Computed values

r2SCAN meta-GGA run on InNiNb4C2 (space group P-6m2, hexagonal) finished: average volume per atom = 14.6 A^3/atom
HSE06 hybrid DFT run on ordered Ga0.6Al0.4P (space group C2, monoclinic) finished: average volume per atom = 20.5 A^3/atom
r2SCAN meta-GGA run on ordered In0.6Al0.2Ga0.2P (space group Pm, monoclinic) finished: average volume per atom = 23.5 A^3/atom
r2SCAN meta-GGA run on CdNa2SiSeS3 (space group Cm, monoclinic) finished: average volume per atom = 21.6 A^3/atom